DFT results

Q: What does PBEsol give for neutral interstitial hydrogen in trigonal OsPbBaO6 [No. 149] (27-atom cell)?
A: The largest shift of a host atom is 0.372 Å.

Task: estimate the PBEsol result for a neutral Te interstitial in Ag3Te [C2/m] (32-atom cell).
Answer: largest shift of a host atom 1.438 Å

Task: estimate the r2SCAN result for a neutral F interstitial in In3PAs2 [P63mc] (36-atom cell).
Answer: largest shift of a host atom 0.232 Å

Q: What does r2SCAN give for neutral interstitial carbon in hexagonal MoW4TaN6 [No. 187] (48-atom cell)?
A: The largest shift of a host atom is 0.895 Å.

Task: estimate the HSE06 result for a neutral zinc self-interstitial in orthorhombic ordered Cd0.75Zn0.25S [No. 38] (32-atom cell).
Answer: largest shift of a host atom 0.198 Å

Task: estimate the r2SCAN result for neutral interstitial lithium in orthorhombic ordered Si0.5Ge0.3Sn0.2 [No. 44] (30-atom cell).
Answer: largest shift of a host atom 0.058 Å

Q: What does r2SCAN give for a neutral Cu interstitial in Na3TeH [Pm-3m] (40-atom cell)?
A: The largest shift of a host atom is 0.313 Å.

Task: estimate the r2SCAN result for a neutral gold-site vacancy in orthorhombic AuLaOS [No. 67] (32-atom cell).
Answer: largest shift of a host atom 0.113 Å

Task: estimate the r2SCAN result for neutral interstitial carbon in orthorhombic ordered Sc7Hf0.5Ti0.5 [No. 38] (32-atom cell).
Answer: largest shift of a host atom 0.116 Å

Task: estimate the r2SCAN result for neutral interstitial copper in trigonal ZnMn2O6 [No. 162] (27-atom cell) (remark: doubtful).
Answer: largest shift of a host atom 0.307 Å

Q: What does r2SCAN give for neutral interstitial hydrogen in rhombohedral CrInO3 [No. 148] (40-atom cell)?
A: The largest shift of a host atom is 0.490 Å.

Q: What does r2SCAN give for a neutral Ge interstitial in Y2Pt4Ge3Si [P-4m2] (30-atom cell)?
A: The largest shift of a host atom is 1.808 Å.

Q: What does r2SCAN give for neutral interstitial hydrogen in cubic perovskite CuKF3 (40-atom cell)?
A: The largest shift of a host atom is 0.336 Å.

Task: estimate the r2SCAN result for a neutral B interstitial in TiNbZn4 [F-43m] (24-atom cell).
Answer: largest shift of a host atom 0.393 Å

Task: estimate the r2SCAN result for a neutral platinum self-interstitial in trigonal PtRhSr6 [No. 163] (32-atom cell).
Answer: largest shift of a host atom 0.100 Å

Q: What does r2SCAN give for a neutral calcium self-interstitial in triclinic In4Ca9N [No. 2] (28-atom cell)?
A: The largest shift of a host atom is 0.893 Å.

Task: estimate the r2SCAN result for a neutral strontium-site vacancy (10-fold site) in tetragonal Au2Sr4N [No. 139] (35-atom cell).
Answer: largest shift of a host atom 0.304 Å

Q: What does r2SCAN give for neutral interstitial boron in tetragonal Al2CoHf [No. 123] (32-atom cell)?
A: The largest shift of a host atom is 0.118 Å.

Task: estimate the r2SCAN result for neutral interstitial oxygen in monoclinic Pd4Sc5Si6 [No. 12] (30-atom cell).
Answer: largest shift of a host atom 0.289 Å

Q: What does r2SCAN give for a neutral B interstitial in IrRh [P4/mmm] (32-atom cell)?
A: The largest shift of a host atom is 0.128 Å.

Task: estimate the PBEsol result for a neutral N interstitial in TaMnNi14 [P4/mmm] (32-atom cell).
Answer: largest shift of a host atom 0.170 Å

Q: What does PBEsol give for neutral interstitial lithium in rhombohedral In2LaCsBr6 [No. 146] (40-atom cell)?
A: The largest shift of a host atom is 1.043 Å.

Q: What does r2SCAN give for neutral interstitial oxygen in monoclinic ordered InP0.625Sb0.375 [No. 6] (32-atom cell)?
A: The largest shift of a host atom is 0.561 Å.

Q: What does r2SCAN give for a neutral O interstitial in Hf4FePt [P4/mcc] (24-atom cell)?
A: The largest shift of a host atom is 0.207 Å.

Q: What does PBEsol give for neutral interstitial carbon in tetragonal Pd4Pt4Fe [No. 139] (27-atom cell)?
A: The largest shift of a host atom is 0.068 Å.

Task: estimate the r2SCAN result for neutral interstitial hydrogen in trigonal PtHfGe [No. 157] (27-atom cell).
Answer: largest shift of a host atom 0.165 Å

Task: estimate the r2SCAN result for a neutral gallium self-interstitial in rhombohedral Ga6Ge5 [No. 167] (44-atom cell) (remark: doubtful: the result may have an error that comes from the set-up or the analysis).
Answer: largest shift of a host atom 1.826 Å

Q: What does r2SCAN give for a neutral Cu interstitial in CdSn3Se4 [R-3m] (32-atom cell)?
A: The largest shift of a host atom is 0.316 Å.

Q: What does r2SCAN give for a neutral H interstitial in RuCoPbO6 [P312] (27-atom cell)?
A: The largest shift of a host atom is 0.225 Å.

Task: estimate the rVV10 result for a neutral selenium self-interstitial in hexagonal CrTa3Se8 [No. 187] (36-atom cell) (remark: not the ground state).
Answer: largest shift of a host atom 1.573 Å

Q: What does HSE06 give for a neutral iodine-site vacancy in rhombohedral CaCsI3 [No. 167] (30-atom cell)?
A: The largest shift of a host atom is 0.669 Å.

Task: estimate the PBEsol result for a neutral tin self-interstitial in triclinic SnVBaF6 [No. 1] (27-atom cell).
Answer: largest shift of a host atom 1.119 Å